First-principles data

formula & space group & case & theory & remark & result \\
\hline
Re1 S3 Se1 V1 & - & nanosheet & MS2 & doubtful: it includes the strain energy of another functional's geometry & ΔH$_f$ -0.76 eV per atom \\
LaYSi & I4/mmm & (100) surface, 6.7 Å film & DFT (PBEsol) & - & D(E) averaged from about 0.2 eV below to about 0.2 eV above E$_F$ 1.472 states/eV per atom \\